Calculated properties

| Crystal | Theory | Remark | Solute segregation energy from the preferred site in bulk ruthenium (negative for binding) [eV] |
|---|---|---|---|
| Si diffusion along the (11-24)[1-100] symmetric tilt grain boundary in hcp Ru | RPBE | the same calculation in r2SCAN missed its lab check | -1.12 |